SnS2 (P21)
functional: r²SCAN
avg. NN distance at the S site (2 neighbors): 2.417 angstrom